Computed values

When AlCu2Pt8 [#12] is calculated with r2SCAN, the mean Bader basin volume (Pt) is 16.8 Å³, the mean Bader basin volume (Cu) is 10.3 Å³ and the mean Bader basin volume (Al) is 4.8 Å³. We ran r2SCAN+rVV10 on HgRbCl3 [#12] and found that its mean Bader basin volume (Rb) is 26.9 Å³, its mean Bader basin volume (Hg) is 23.8 Å³ and its mean Bader basin volume (Cl) is 32.0 Å³. We ran r2SCAN on RhHfAs [#62] and found that its mean Bader basin volume (Hf) is 13.4 Å³, its mean Bader basin volume (Rh) is 17.3 Å³ and its mean Bader basin volume (As) is 17.8 Å³. We ran r2SCAN on Mn7Al12 [P-1] and found that its mean Bader basin volume (Mn) is 18.4 Å³ and its mean Bader basin volume (Al) is 12.3 Å³. When Ce3NaRb4O8 [#166] is calculated with r2SCAN+U, the mean Bader basin volume (Rb) is 24.2 Å³, the mean Bader basin volume (Na) is 8.9 Å³, the mean Bader basin volume (Ce) is 17.0 Å³ and the mean Bader basin volume (O) is 16.7 Å³. When Y20Ge12C [#10] is calculated with r2SCAN, the mean Bader basin volume (Y) is 18.0 Å³, the mean Bader basin volume (Ge) is 34.9 Å³ and the mean Bader basin volume (C) is 22.4 Å³. We ran r2SCAN on Au4Pd2Sr [#139] and found that its mean Bader basin volume (Sr) is 16.6 Å³, its mean Bader basin volume (Pd) is 16.9 Å³ and its mean Bader basin volume (Au) is 20.9 Å³. We ran r2SCAN+rVV10 on Rb3OBr [#62] and found that its mean Bader basin volume (Rb) is 29.4 Å³, its mean Bader basin volume (O) is 21.9 Å³ and its mean Bader basin volume (Br) is 44.1 Å³. We ran r2SCAN on Rh3NiY4 [#47] and found that its mean Bader basin volume (Y) is 14.8 Å³, its mean Bader basin volume (Ni) is 22.1 Å³ and its mean Bader basin volume (Rh) is 25.6 Å³. We ran r2SCAN+U on Ti5Sr5O13 [#2] and found that its mean Bader basin volume (Sr) is 16.2 Å³, its mean Bader basin volume (Ti) is 9.8 Å³ and its mean Bader basin volume (O) is 13.3 Å³. When AuY4S3 [#65] is calculated with r2SCAN, the mean Bader basin volume (Y) is 15.4 Å³, the mean Bader basin volume (Au) is 34.4 Å³ and the mean Bader basin volume (S) is 27.9 Å³. We ran r2SCAN+rVV10 on OsBrCl4 [#2] and found that its mean Bader basin volume (Os) is 13.5 Å³, its mean Bader basin volume (Br) is 30.5 Å³ and its mean Bader basin volume (Cl) is 26.7 Å³. When Np2CmO6 [#5] is calculated with r2SCAN+U, the mean Bader basin volume (Np) is 15.1 Å³, the mean Bader basin volume (Cm) is 16.5 Å³ and the mean Bader basin volume (O) is 12.4 Å³. We ran r2SCAN on IrMoO6 [P21/c] and found that its mean Bader basin volume (Ir) is 10.3 Å³, its mean Bader basin volume (Mo) is 8.6 Å³ and its mean Bader basin volume (O) is 13.6 Å³. When Al7Rh5Sc6 [#193] is calculated with r2SCAN, the mean Bader basin volume (Sc) is 11.5 Å³, the mean Bader basin volume (Rh) is 30.6 Å³ and the mean Bader basin volume (Al) is 11.0 Å³. We ran r2SCAN on Ag2BaSiO4 [#23] and found that its mean Bader basin volume (Ag) is 18.2 Å³, its mean Bader basin volume (Ba) is 22.7 Å³, its mean Bader basin volume (Si) is 2.9 Å³ and its mean Bader basin volume (O) is 13.9 Å³.